Simulation summary

Within PBEsol+D3(BJ), a sheet of ordered In0.75Ga0.25Te (Pm) (3 layers) (remark: doubtful) is found to have a CBM depth below vacuum of 4.4 eV.